threefold-coordinated Ge atom with one dangling bond and three Ge neighbours, near the interface between HfO₂ and Ge(001), 0.7 Å into the Ge from interface 2, the lower (001) face of Ge against HfO2, total charge 0, reaction: among the atoms of Ge• + HCl, a step that breaks Ge-Ge, Hf-O and O-H and forms Ge-H and Hf-Cl | DFT-r2SCAN (remark: one path at one site in one model; the end is hardly a minimum; the products have a lower arrangement; not checked against measurements) | FS energy referenced to the separated reactants, neutral dangling bond and gas-phase HCl: 0.47 eV